## the gas-phase reaction [AlCl2(NMe2)]2 → 2 AlCl2(NMe2)
a collision-limit estimate on PBE0-D3(BJ) results
remark: not checked against measurements
log10 of an upper bound on the high-pressure rate constant in s⁻¹ (200 °C): -9.9
log10 of an upper bound on the high-pressure rate constant in s⁻¹ (300 °C): -4.6
log10 of an upper bound on the high-pressure rate constant in s⁻¹ (400 °C): -1.0